DFT results

DFT-r2SCAN run on Fe3Ni2 in P4/mmm finished: magnetisation μ0M in r2SCAN = 2.00 T